Compound; Space group; System; Functional; Calculated band gap [eV]
monoclinic ordered Sn0.5Ge0.125Si0.375; #6; -1% uniaxial strain parallel to [010]; r2SCAN meta-GGA; 0.00